Simulation summary

CsLaTe2 (R3m) by PBEsol => lowest q = 0 optical phonon frequency ν_opt (minus sign if imaginary) 48.90 cm^-1